Simulation summary

C in Fd-3m, Y on C's site, charge 0, spin 1/2, about Cs symmetry, nucleus: C with 4 C at 1.50 to 1.59 Å and 1 Y at 2.39 Å, 1.5 Å from the atom with the most spin, mean of 2 alike | DFT-HSE06 | ¹³C hyperfine A-tensor eigenvalue closest to zero: -10.9 MHz | principal ¹³C hyperfine coupling constant of intermediate magnitude: -13.5 MHz | largest-magnitude principal component of the carbon-13 HFC tensor: -14.9 MHz | core-polarization correction to the ¹³C Fermi-contact hyperfine coupling: 1.30 MHz
m-hafnium(IV) oxide, Te substitutional on O, charge -1, spin 1/2, on the O site with 3 Hf at a mean 2.08 Å, about C1 symmetry, nucleus: Hf with 6 O at 2.10 to 2.24 Å and 1 Te at 2.58 Å, with the most spin | DFT-HSE06 | Voronoi atomic spin population ρ: 0.363 electrons | s-orbital spin population in the atom's PAW sphere: 0.002 electrons | l = 1 component of the spin population in the atom's PAW sphere: 0.003 electrons | d-projected spin magnetization within the atom's PAW sphere: 0.327 electrons
2H-aluminium nitride, Y–Li complex (Y_Al–Li_Al), charge -2, atom: Li with 4 N at 1.99 to 2.12 Å, part of the defect | r²SCAN ΔSCF (remark: such values missed their lab check, which had only other elements) | Li 1s XPS chemical shift vs. Li on the Al site (q = -2): 0.08 eV | initial-state Li 1s binding-energy shift with respect to the Li_Al defect with charge -2: 0.14 eV | final-state contribution to the Li 1s core-level shift relative to Li on the Al site in charge state -2: -0.06 eV
In-Ga-O in the amorphous phase (In:Ga at. ratio 1:2), O atom (bonded to 3 In at 2.03 to 2.20 Å), quenched sample no. 7, free of defects | r²SCAN with semicore states (remark: such values missed their lab check; a learned potential made the glass) | ¹⁷O C_Q: 5.61 MHz
In-Ga-Zn oxide (amorphous, 2:1:3 metal atomic ratio), Zn atom (bonded to 4 O; 2.14 Å from the defect) at an O vacancy (charge +2; the missing O was bonded to 3 In and 1 Zn; nearest metals Zn at 2.1 Å, In at 2.2 Å, In at 2.4 Å, In at 2.6 Å and In at 3.5 Å) | HSE06 on r²SCAN geometries (remark: such values missed their lab check; a learned potential made the glass; includes a lasting rearrangement of the glass) | C_Q (e²qQ/h) of ⁶⁷Zn: 27.1 MHz
luzonite Ga0.75Al0.25As in P-43m, Cu substitutional on Al, ordered alloy | DD-RSH-CAM | nearest-neighbour Cu–As distance, charge state 0: 2.44 Å | displacement of Cu from the lattice site in charge state 0: 0.00 Å | nearest-neighbour Cu–As distance, charge state -1: 2.43 Å | displacement of Cu from the lattice site in charge state -1: 0.01 Å | nearest-neighbour Cu–As distance, charge state -2: 2.38 Å | displacement of Cu from the lattice site in charge state -2: 0.00 Å
zincite (zinc monoxide), vacancy–Cu complex (V_O–Cu_Zn), spin-polarized, total moment 0 μB at charge state +1 and 1 μB at charge state 0 | HISS (remark: a lower electronic state was found; one charge is never the lowest (negative U); one vibration describes it poorly; from an extrapolated curve; such values missed their lab check) | S (q = 0, from the q = +1 geometry): 150
layered hexagonal (held flat) AlN with Mg on 12.5% of the cation sites and W on 4.17% of the cation sites, stress-free, one quasi-random Al40Mg6W2N48 cell | r²SCAN+rVV10 (remark: not checked against measurements) | ΔE relative to wurtzite: 128.7 meV per formula unit
LiNbO3-type lithium metatantalate, Au substitutional on Ta | DFT-r2SCAN (remark: this charge state isn't settled) | Bader charge on Au for defect charge state q = +4: 1.77 e | Bader charge on Au for defect charge state q = -2: 1.31 e
gaseous GaCl3(NH3), name: amminetrichlorogallium | binary-encounter-Bethe (BEB) theory on G0W0 levels//ωB97X-D3(BJ) (remark: not checked against measurements) | 12 eV total electron ionisation (EI) cross-section: 0.284 Å² | 15 eV total electron ionisation (EI) cross-section: 2.55 Å² | 20 eV total electron ionisation (EI) cross-section: 6.25 Å² | 30 eV total electron ionisation (EI) cross-section: 11.2 Å² | 50 eV total electron ionisation (EI) cross-section: 15.1 Å² | 70 eV total electron ionisation (EI) cross-section: 15.9 Å²
ordered Hf0.5Zr0.5O2 in Pc, W–Al complex (W_Hf–Al_Zr), polar orthorhombic phase, Hf/Zr in alternating (001) planes, q = -1, S = 1, approx. C1 symmetry | r²SCAN on HSE06 geometries | spin population summed over all Al atoms: 0.01 electrons | spin population summed over all Hf atoms: 0.03 electrons | spin population summed over all O atoms: 0.42 electrons | spin population summed over all W atoms: 1.48 electrons | spin population summed over all Zr atoms: 0.06 electrons
diamond cubic elemental silicon, Se–B complex (Se_Si–B_Si), 0 charge state, S = 1/2, symmetry close to Cs | DFT-HSE06 (remark: probably depends on the cell's size) | spin population summed over all B atoms: 0.09 electrons | spin population summed over all Se atoms: 0.02 electrons | spin population summed over all Si atoms: 0.89 electrons
Ag adatom on free-standing single-layer 1H-MoS2 under 2% biaxial tensile strain, with one S vacancy in the top face and one in the bottom face as close as possible | HSE06+rVV10 on r²SCAN+rVV10 geometries (remark: the same calculation in r2SCAN+rVV10 missed its lab check) | ΔETS for passing through the sheet (ref. adatom on pristine sheet): 0.47 eV
ferroelectric Pca2_1 HfO2(111) film sandwiched between Ru(0001) electrodes under short-circuit conditions, 6 cation planes thick, hcp Ru strained to fit the film, abrupt single-domain model, polarization counted from cubic fluorite, polarized from bottom to top, with one O vacancy just above cation plane 4 from the bottom (by its place in the cubic fluorite), on a site that is threefold in the bulk, one per 45 Å², neutral cell | r²SCAN+rVV10 (remark: not checked against measurements; the defect may be spread over several sites) | net electrons gained by the bottom electrode's host atoms from the defect (QTAIM): 0.40 | Bader electron transfer ΔN (defect → top-electrode atoms): 0.26
Ti(0001) surface, no adsorbates or surface termination groups, reaction Ti(NMe2)4 → Ti(NMe2)3* + NMe2* (dissociative adsorption), 1.19 nm² supercell | RPBE//r²SCAN+rVV10 (remark: not checked against measurements; its electronic state is in doubt; r2SCAN+rVV10's magnetism here may be an artefact) | reaction energy with the separated reactants as the zero of energy, to the product: 0.00 eV | E_rxn at the most stable site found (product vs. separated reactants): 0.05 eV
SnHCl···GeH3Cl product complex formed by gas-phase ligand exchange between SnCl2 and GeH4, 2S+1 = 1 | ωB97X-D3(BJ) | Ge–Cl distance (bond formed in the reaction): 2.21 Å | germanium-chlorine bond order from Mayer analysis for the bond that the reaction forms: 0.82
polar orthorhombic (Pca21) HfO2 with Al on 6.25% of the cation sites and Nb on 6.25% of the cation sites, (001) film at 0% biaxial strain, one quasi-random Hf28Al2Nb2O64 cell, uniform polarization reversal through the tetragonal structure | DFT (LDA) (remark: not checked against measurements; the tetragonal structure is distorted) | ferroelectric switching barrier: 55.5 meV per formula unit | energy of the switched state relative to the initial state, with the dopant sites unchanged: 3.1 meV per formula unit | Ps along c (ΔP/2): 53.0 μC/cm²
OH-terminated α-Al2O3(0001) with 15.3 bridging OH nm⁻², band of the Hf-O stretch of O bonded to two Al and Hf (mixed with the Al-O stretch of O bonded to two Al and Hf; one mode per cell) at the reacting site after the step O-H* + HfI4 → O-HfI3* + HI, 1.4 nm² surface cell | DFT-PBEsol (remark: such values missed their lab check in r2SCAN+rVV10; the product may have lower forms) | harmonic vibrational frequency: 752 cm^-1
monoclinic gallium sesquioxide, Sr substitutional on Ga, 6-coordinate Ga site, mean Ga–O bond length 2.00 Å, spin-only moments 1 μB (charge +2) and 2 μB (charge +1) | HISS (remark: the same atoms are lower as another defect; the spin is unsure; may be a broken-symmetry spin state) | mass-weighted atomic displacement between the relaxed +2 and +1 charge states: 2.64 amu^½ Å | largest atomic displacement between the +2 and +1 charge states: 0.19 Å
In-Zn-O in the amorphous phase (In:Zn at. ratio 1:2), Zn atom (bonded to 4 O; 3.03 Å from the defect) at interstitial H (charge -1; as a hydroxyl; nearest metals Zn at 2.4 Å, In at 2.5 Å, Zn at 2.6 Å, In at 2.7 Å and Zn at 2.7 Å) | DFT-r2SCAN (remark: such values missed their lab check; a learned potential made the glass; it may ionize in a larger cell; metals trap two of the electrons, and in HSE06 such forms are almost never as stable as charge +1) | C_Q (e²qQ/h) of ⁶⁷Zn: -7.7 MHz | quadrupole asymmetry parameter η: 0.41
monoclinic zirconium(IV) oxide in P2_1/c, Sc–N complex (Sc_Zr–N_O), charge +1, spin 1/2, on the O site with 3 Zr at a mean 2.09 Å, about C1 symmetry, nucleus: Zr with 7 O at 2.08 to 2.28 Å, 3.14 Å from the atom with the most spin | DFT-HSE06 (remark: the isotropic part is numerically unsure by about 3 MHz; the isotropic part lacks core polarization) | ⁹¹Zr isotropic hyperfine coupling constant: -13.1 MHz
Y-doped antipolar orthorhombic Pbca HfO2 with 6.25% Y on the cation sites and 1.56% charge-compensating O vacancies on the O sites, in-plane lattice fixed to the polar phase's (111) plane at -1% biaxial strain, most stable orientation of this phase, one Hf30Y2O63 special quasirandom structure | DFT (LDA) (remark: not checked against measurements) | smallest pseudocubic lattice constant: 4.973 Å | second-longest pseudocubic lattice parameter: 5.007 Å | largest pseudocubic lattice parameter: 5.160 Å
shorted metal-ferroelectric-metal structure of Pca2_1 ZrO2(001) with N-terminated HfN(111) as top and bottom electrodes, 8 cation layers, rock-salt HfN strained to match the film, abrupt interfaces, single domain, polarization referenced to cubic fluorite | TASK on r²SCAN+rVV10 geometries (remark: the same calculation in r2SCAN+rVV10 missed its lab check; an electrode reconstructed; includes any change in the interface's bonding) | change in electron barrier height on polarisation reversal (pointing away from the electrode minus towards it): 0.04 eV
reaction Co(acac)3* → Co(CH3C(O)CHC(CH2)O)(acac)2* + H* on Co/Si-terminated CoSi(100) precovered with 1.3 acac per nm², 1.56 nm² cell, acac: acetylacetonate | harmonic transition-state theory on optB88-vdW//rev-vdW-DF2 (remark: the same calculation in rev-vdW-DF2 missed its lab check on clean surfaces' barriers; may be too fast, as any rise to the separated fragments isn't counted) | decadic logarithm of the forward rate coefficient in s⁻¹ at 200 °C: 1.8 | decadic logarithm of the forward rate coefficient in s⁻¹ at 300 °C: 3.0 | decadic logarithm of the forward rate coefficient in s⁻¹ at 400 °C: 3.9